Q: What does HSE06 on r2SCAN geometries give for germanium monotelluride (R3m) (polar rhombohedral phase, resolved shear on (10-11) in [-12-10], other stresses zero) (remark: on a coarse k-mesh that may miss the band edges)?
A: The bandgap at the r2SCAN peak stress is 0.49 eV.

Q: What does HSE06 on r2SCAN geometries give for silicon carbide (F-43m) (under hydrostatic tension) (remark: on a coarse k-mesh that may miss the band edges)?
A: The bandgap at the r2SCAN peak stress is 2.15 eV.

Q: What does HSE06 on r2SCAN geometries give for an ordered alloy formed by replacing 1 out of every 8 In atoms with Mn in indium(III) phosphide (F-43m) (electrically neutral F-43m cell of In7MnP8, tensile test along [111], fully relaxed apart from the imposed strain) (remark: on a coarse k-mesh that may miss the band edges)?
A: The HOMO–LUMO gap at the maximum r2SCAN stress (zero if the dopant introduces carriers) is 0.00 eV.

Q: What does r²SCAN give for CdTe (F-43m) (in shear on (001) along [110], other stresses relaxed) (remark: on a k-mesh that may miss the band edges)?
A: The theoretical band gap at 35% shear strain is 0.12 eV, the theoretical band gap at 36.8% shear strain is 0.10 eV and the theoretical band gap at 38.5% shear strain is 0.45 eV.